1. Si at the Σ5 (310)[001] symmetric tilt grain boundary in bcc Mo, substituting for Mo 2.1 Å from the boundary plane, one solute atom per 0.78 nm²: r2SCAN (remark: this method missed its lab check) E_seg vs. substitutional solute in bulk Mo (E_seg < 0: segregation favored) -0.14 eV
2. Cu at the Mo(110)/TiN(001) coincidence interface, one solute per 0.84 nm² of interface, lattice-matched at 12:10 surface cells with a 26.2° twist, mismatch strain of -1.9% and -4.1% taken up by TiN: r2SCAN (remark: not checked against measurements; an idealized interface, with no sites tried inside the TiN) solute segregation energy to the lowest-energy site from a substitutional site in bulk Mo (negative if bound) -1.23 eV